Q: What does HSE give for a Te atom occupying a S lattice site in Cu₂MgSSe₃Si (space group Cm) (1 in 4) (remark: doubtful: it includes the strain energy of another functional's geometry)?
A: The energy of substitution is 1.07 eV.

Q: What does HSE give for HfMoN₆Nb₃Zr (space group Amm2)?
A: The average DOS within approximately ±0.4 eV of the Fermi level is 0.263 states/eV per atom.

Task: estimate the GGA-PBEsol result for BaCoGe (space group P4/nmm).
Answer: average volume per atom 25.8 Å3/atom

Q: What does HSE give for Ag₅Al₂ (space group I4/mmm)?
A: The theoretical bandgap is 0.00 eV.

Task: estimate the vdW-DF2 result for Cl substituting for Se in LiH2SeI (space group Pmma) (1 in 8) (remark: doubtful: it includes the strain energy of another functional's geometry).
Answer: energy of substitution 0.96 eV

Task: estimate the GGA-PBEsol result for MgNi₄P₂ (space group R-3m).
Answer: average volume per atom 12.4 Å3/atom

Q: What does r2SCAN+rVV10 give for CoNi₂V₃ (space group P4/mmm)?
A: The ΔH_f is -0.14 eV per atom.

Q: What does GGA-PBEsol give for a film, in (110) orientation, of Nb₄RhTa₃ (about 9 Å thick, with V for the outermost Nb)?
A: The net magnetization is 0.15 Bohr magnetons per atom.

Task: estimate the optB88-vdW result for a Nb atom occupying a W lattice site (site 3 of 3) in S₄Se₄TaW₃ (space group Pm) (1 in 6) (remark: doubtful: it includes the strain energy of another functional's geometry).
Answer: energy of substitution -0.90 eV

Q: What does r2SCAN+rVV10 give for NiPdPt₂S₈ (space group P-1)?
A: The ΔH_f is -0.44 eV per atom.

Task: estimate the r²SCAN result for a neutral Zn vacancy (14-fold site) in MgCu2Zn10 (space group P-1) (26-atom cell).
Answer: mean outward NN displacement Δr around the defect -0.028 Å and greatest distance moved by any host atom 0.260 Å

Q: What does SevenNet-0 (machine-learned potential) give for IMgO₆Tl (space group P312) (remark: without LO-TO splitting)?
A: The ω_max(Γ) is 637 cm^-1.

Q: What does r²SCAN give for the (100) face of Al₃Ga₂InP₆ (space group C2) (17.6 Å film)?
A: The ionization energy is 5.80 eV.

Q: What does r2SCAN+rVV10+SOC give for Mo substituting for W in Co2WSi2 (space group I4/mmm) (1 in 5) (remark: doubtful: it includes the strain energy of another functional's geometry)?
A: The energy of substitution is -0.72 eV.

Task: estimate the rVV10 result for gamma-CMo (space group P-6m2).
Answer: average DOS within approximately ±0.4 eV of the Fermi level 0.232 states/eV per atom

Q: What does mBEEF give for a neutral vacancy on the vanadium sublattice in Si₄TiV (space group C2/m) (36-atom cell)?
A: The average DOS within approximately ±0.4 eV of the Fermi level is 0.346 states/eV per atom.